DFT results

formula & method & E$_{vac}$ − E$_{VBM}$ [eV] & electron affinity χ$_s$ [eV] \\
\hline
Si(111) surface with 2/3 ML Br and 1/3 ML CN & r²SCAN & 6.71 & 5.95 \\